First-principles data

[optB88-vdW//rev-vdW-DF2] reaction TiF* + H* → Ti* + HF* on Al-terminated γ-TiAl(110) (remark: the same calculation in rev-vdW-DF2 missed its lab check; the saddle is only one stage's, and another may be higher; DFT didn't follow the whole path; the top lies below the separated reactants or products): activation barrier with respect to the separately adsorbed reactants = 2.54 eV
[r2SCAN meta-GGA] substitutional ruthenium on an nickel site in a-Ni₅₀Zr₅₀, averaged over the different sites (remark: not checked against measurements; a learned potential made the glass; only 1 site gave a value; sites were chosen for an easy hop of the host's atom): binding energy of the solute–V_Ni pair at neighbouring sites (positive = bound) = -0.06 eV, migration barrier into a neighboring Ni vacancy = 0.63 eV